Simulation summary

When tetrakis(dimethylamido)hafnium adsorbed on a full inhibitor layer of 2,2,6,6-tetramethyl-3,5-heptanedione (enol) (bound by Hthd + OH* → C11H19O2* + H2O; 1.4 per nm²), less one molecule per cell, on amorphous SiO2 with 4.1 OH per nm² (1.45 nm² cell) is calculated with transition-state theory on ωB97M-V//r2SCAN+rVV10 (remark: not checked against measurements; one patch of a glass that a learned potential made; the slab has a lower form; with estimated vibrations), the Arrhenius activation energy of molecular desorption (250 °C) is 1.19 eV, the log10 of the rate constant of molecular desorption in s⁻¹ (150 °C) is 8.1, the log10 of the rate constant of molecular desorption in s⁻¹ (250 °C) is 10.8 and the log10 of the rate constant of molecular desorption in s⁻¹ (350 °C) is 12.6.
We ran GGA-PBEsol on wurtzite AlN with Zn on 16.7% of the cation sites and Zr on 16.7% of the cation sites ((0001) film at -2% biaxial strain, one quasi-random Al32Zn8Zr8N48 cell) (remark: the same calculation in r2SCAN+rVV10 missed its lab check) and found that its optical permittivity perpendicular to c is 5.75 and its optical permittivity along c is 6.00.